Computed values

| Formula | Space group | System | Method | Largest long-lived d-shell local moment in the paramagnetic state [μB] | Largest instantaneous d-electron local moment [μB] |
|---|---|---|---|---|---|
| orthorhombic MnCo3B2(110) | Fmm2, #42 | 3.6-Å-thick slab | PBEsol+DMFT | 3.652 | 3.791 |